{"compound": "cesium graphite", "space_group": "P6/mmm, hexagonal", "system": "geometry optimized at the r²SCAN level", "method": "HSE06 + Boltzmann transport with a constant relaxation time", "remark": "the same calculation in r2SCAN missed its lab check on Hall coefficients for a constant mean free path; so anisotropic that a polycrystal's value can lie far from the mean", "ordinary Hall coefficient for B ∥ a and ωcτ ≪ 1 at 295 K (RH < 0 for electrons) [×10⁻¹⁰ m³/C]": -4.33, "ordinary weak-field Hall coefficient at 295 K with the field along the c axis (negative for electron-like carriers) [×10⁻¹⁰ m³/C]": 2.42, "ordinary RH at 295 K (low-field limit, directional average, negative if electron-like) [×10⁻¹⁰ m³/C]": -2.08}
{"compound": "MgHg2", "space_group": "I4/mmm, tetragonal", "system": "geometry optimized at the r²SCAN level", "method": "HSE06 + Boltzmann transport with a constant mean free path", "remark": "the same calculation in r2SCAN missed its lab check; a component's sign depends on the scattering that is assumed", "ordinary Hall coefficient for B ∥ a and ωcτ ≪ 1 at 295 K (RH < 0 for electrons) [×10⁻¹⁰ m³/C]": 0.517, "ordinary weak-field Hall coefficient at 295 K with the field along the c axis (negative for electron-like carriers) [×10⁻¹⁰ m³/C]": -2.27, "ordinary RH at 295 K (low-field limit, directional average, negative if electron-like) [×10⁻¹⁰ m³/C]": -0.411}
{"compound": "LiPt", "space_group": "P-6m2", "system": "r2SCAN structure", "method": "LAK + Boltzmann transport with a constant mean free path", "remark": "the same calculation in r2SCAN missed its lab check; the mean Hall coefficient's sign depends on the scattering that is assumed; so anisotropic that a polycrystal's value can lie far from the mean", "ordinary Hall coefficient for B ∥ a and ωcτ ≪ 1 at 295 K (RH < 0 for electrons) [×10⁻¹⁰ m³/C]": -1.66, "ordinary weak-field Hall coefficient at 295 K with the field along the c axis (negative for electron-like carriers) [×10⁻¹⁰ m³/C]": 1.12, "ordinary RH at 295 K (low-field limit, directional average, negative if electron-like) [×10⁻¹⁰ m³/C]": -0.729}
{"compound": "CaCu2Ge2", "space_group": "I4/mmm, tetragonal", "system": "geometry optimized at the r²SCAN level", "method": "PBEsol + Boltzmann transport with a constant mean free path", "remark": "the same calculation in r2SCAN missed its lab check", "ordinary Hall coefficient for B ∥ a and ωcτ ≪ 1 at 295 K (RH < 0 for electrons) [×10⁻¹⁰ m³/C]": 1.49, "ordinary weak-field Hall coefficient at 295 K with the field along the c axis (negative for electron-like carriers) [×10⁻¹⁰ m³/C]": 0.175, "ordinary RH at 295 K (low-field limit, directional average, negative if electron-like) [×10⁻¹⁰ m³/C]": 1.05}
{"compound": "Lu5Tl3", "space_group": "P63/mcm", "system": "r2SCAN structure", "method": "HSE06 + Boltzmann transport with a constant relaxation time", "remark": "the same calculation in r2SCAN missed its lab check on Hall coefficients for a constant mean free path; the mean Hall coefficient's sign depends on the scattering that is assumed", "ordinary Hall coefficient for B ∥ a and ωcτ ≪ 1 at 295 K (RH < 0 for electrons) [×10⁻¹⁰ m³/C]": -10.2, "ordinary weak-field Hall coefficient at 295 K with the field along the c axis (negative for electron-like carriers) [×10⁻¹⁰ m³/C]": -1.58, "ordinary RH at 295 K (low-field limit, directional average, negative if electron-like) [×10⁻¹⁰ m³/C]": -7.36}
{"compound": "BaCu2Sb2", "space_group": "P4/nmm, tetragonal", "system": "geometry optimized at the r²SCAN level", "method": "PBEsol + Boltzmann transport with a constant mean free path", "remark": "the same calculation in r2SCAN missed its lab check; so anisotropic that a polycrystal's value can lie far from the mean", "ordinary Hall coefficient for B ∥ a and ωcτ ≪ 1 at 295 K (RH < 0 for electrons) [×10⁻¹⁰ m³/C]": 6.53, "ordinary weak-field Hall coefficient at 295 K with the field along the c axis (negative for electron-like carriers) [×10⁻¹⁰ m³/C]": 1.98, "ordinary RH at 295 K (low-field limit, directional average, negative if electron-like) [×10⁻¹⁰ m³/C]": 5.01}
{"compound": "C15 HfW2", "space_group": "Fd-3m, cubic", "system": "geometry optimized at the r²SCAN level", "method": "HSE06 + Boltzmann transport with a constant mean free path", "remark": "the same calculation in r2SCAN missed its lab check; the mean Hall coefficient's sign depends on the scattering that is assumed", "normal Hall coefficient at 295 K (low field, negative for n-type conduction) [×10⁻¹⁰ m³/C]": -3.57}
{"compound": "Mo2As3", "space_group": "C2/m, monoclinic", "system": "r2SCAN-optimized geometry with lattice parameters b < c < a", "method": "PBEsol + Boltzmann transport with a constant mean free path", "remark": "the same calculation in r2SCAN missed its lab check; a component's sign depends on the scattering that is assumed; so anisotropic that a polycrystal's value can lie far from the mean", "ordinary RH at 295 K (low-field limit, directional average, negative if electron-like) [×10⁻¹⁰ m³/C]": 3.17}
{"compound": "Ba3Cd2As4", "space_group": "C2/m, monoclinic", "system": "r2SCAN-optimized geometry with lattice parameters b < c < a", "method": "r2SCAN + spin-orbit coupling + Boltzmann transport with a constant relaxation time", "remark": "the same calculation in r2SCAN missed its lab check on Hall coefficients for a constant mean free path; without dispersion, so weakly bound layers or chains may lie too far apart; its Fermi surface is small, so slight doping could change this greatly; it has a gap, or nearly one, in some functional, so may be no metal; a component's sign depends on the scattering that is assumed; so anisotropic that a polycrystal's value can lie far from the mean", "ordinary RH at 295 K (low-field limit, directional average, negative if electron-like) [×10⁻¹⁰ m³/C]": 154}
{"compound": "BaPd2Bi2", "space_group": "P21/m, monoclinic", "system": "r2SCAN-optimized geometry with lattice parameters b < a < c", "method": "HSE06 + Boltzmann transport with a constant mean free path", "remark": "the same calculation in r2SCAN missed its lab check; without dispersion, so weakly bound layers or chains may lie too far apart; so anisotropic that a polycrystal's value can lie far from the mean", "ordinary RH at 295 K (low-field limit, directional average, negative if electron-like) [×10⁻¹⁰ m³/C]": 0.648}
{"compound": "Ru5Si3", "space_group": "Pbam, orthorhombic", "system": "relaxed using the r2SCAN functional, c the shortest axis and b the longest", "method": "HSE06 + Boltzmann transport with a constant relaxation time", "remark": "the same calculation in r2SCAN missed its lab check on Hall coefficients for a constant mean free path; the mean Hall coefficient's sign depends on the scattering that is assumed; so anisotropic that a polycrystal's value can lie far from the mean", "ordinary Hall coefficient for B ∥ a and ωcτ ≪ 1 at 295 K (RH < 0 for electrons) [×10⁻¹⁰ m³/C]": 0.859, "ordinary low-field Hall coefficient RH for B ∥ b at 295 K (negative for electrons) [×10⁻¹⁰ m³/C]": 0.882, "ordinary weak-field Hall coefficient at 295 K with the field along the c axis (negative for electron-like carriers) [×10⁻¹⁰ m³/C]": -4.73, "ordinary RH at 295 K (low-field limit, directional average, negative if electron-like) [×10⁻¹⁰ m³/C]": -0.997}
{"compound": "La2C2Cl", "space_group": "C2/c, monoclinic", "system": "r2SCAN-optimized geometry with lattice parameters b < c < a", "method": "HSE06 + Boltzmann transport with a constant relaxation time", "remark": "the same calculation in r2SCAN missed its lab check on Hall coefficients for a constant mean free path; the mean Hall coefficient's sign depends on the scattering that is assumed; so anisotropic that a polycrystal's value can lie far from the mean; numerically unsure, as it hardly conducts in one direction", "ordinary RH at 295 K (low-field limit, directional average, negative if electron-like) [×10⁻¹⁰ m³/C]": -6.34}